First-principles data

PbI2(0001) (P63mc)/GaAs(111)B (F-43m) by r2SCAN+rVV10 → ideal work of separation (W_sep) 0.205 J m⁻², shortest interfacial contact distance 2.94 Å, dipole-induced potential shift at the interface -0.810 eV
Al(111) (Fm-3m)/Bi2Te2S(0001) (R-3m) by r2SCAN+rVV10 (remark: this method failed a lab check: work of separation) → ideal work of separation (W_sep) 0.439 J m⁻²
Hf-ended SrHfO3(101) (orthorhombic perovskite structure)/Ba(110) interface by r2SCAN+rVV10 (remark: this method failed a lab check: a work of adhesion's change between two substrates) → separation work 1.56 J m⁻², metal–substrate work of adhesion W_a (not exceeding 2σ_metal) 0.798 J m⁻², contact angle 0 °
Ge(111) (Fd-3m)/CeO2(111) (Fm-3m) by r2SCAN+rVV10 → ideal work of separation (W_sep) 1.80 J m⁻², shortest interfacial contact distance 1.81 Å, dipole-induced potential shift at the interface 0.211 eV